## N4Nb3Ta (space group Pmm2)
DFT (PBE) results
atomic volume: 11 Å³/atom

## CeLaTa2S2 (space group P4mm)
DFT (PBE) results
atomic volume: 24 Å³/atom